First-principles data

Formula, Symmetry, System, Theory, Mean B–C distance (defect B to 3 C neighbours) [Å], Mean N–Si distance (defect N to 3 Si neighbours) [Å]
4H-carborundum, No. 186, "B_Si–N_C pair, 4H, q = 0, point group C3v", HSE06 at r2SCAN's lattice, 1.657, 1.802